Calculated properties

r2SCAN run on Hf3TiSb2As2 in P3m1, 121Sb Mössbauer resonance finished: mean IS (vs. InSb) = 1.57 mm/s
r2SCAN run on MnSb4O12 in P1, 121Sb Mössbauer spectrum finished: mean IS (vs. InSb) = 8.03 mm/s
r2SCAN+rVV10 run on Sr9Sb3N2 in P-3m1, 121Sb Mössbauer resonance finished: mean IS (vs. InSb) = 1.42 mm/s
r2SCAN+rVV10 run on SrZn2Sb2 in Amm2, 121Sb Mössbauer resonance finished: mean IS (vs. InSb) = 0.83 mm/s
r2SCAN run on BaNi3Sb2 in C2/m, 121Sb Mössbauer resonance finished: mean IS (vs. InSb) = 1.52 mm/s
r2SCAN run on CaRu2Sb3 in Cmcm, 121Sb Mössbauer resonance finished: mean IS (vs. InSb) = -0.07 mm/s
r2SCAN+rVV10 run on RuAgSb6 in C2/m, 121Sb Mössbauer resonance finished: mean IS (vs. InSb) = -1.08 mm/s
r2SCAN+rVV10 run on La2AlSb4 in P-4m2, 121Sb Mössbauer resonance finished: mean IS (vs. InSb) = 0.05 mm/s
r2SCAN run on Ca2Cu6Sb5 in I4/mmm, 121Sb Mössbauer resonance finished: mean IS (vs. InSb) = 1.19 mm/s
r2SCAN+rVV10 run on Na2EuMgSb2 in Pmc21, 121Sb Mössbauer spectrum finished: mean IS (vs. InSb) = 1.37 mm/s
r2SCAN run on Ca3Pd2Sb2 in Pbcm, 121Sb Mössbauer resonance finished: mean IS (vs. InSb) = 1.95 mm/s
r2SCAN run on PdCuSb4 in P21/c, 121Sb Mössbauer resonance finished: mean IS (vs. InSb) = -1.61 mm/s